Simulation summary

* Fe3Co2Ga3 [R3m], neutral Co-on-Ga antisite (site 3 of 3), 48-atom cell: vdW-DF2 (remark: doubtful) DOS near E_F (about ±0.4 eV) 0.839 states/eV per atom, electron spin polarization in an energy window around E_F -8.24 %, net magnetic moment of the simulation cell (spin only) 4.393 μB, largest on-site spin moment 2.475 μB